{"compound": "Se1 Sn3 Te2", "space_group": "Immm, orthorhombic", "method": "TASK", "computed Eg (direct) [eV]": 0.245}
{"compound": "In5 P1 Sb4", "space_group": "I4̄, tetragonal", "system": "at 3 GPa", "method": "r²SCAN", "bulk modulus B [GPa]": 61}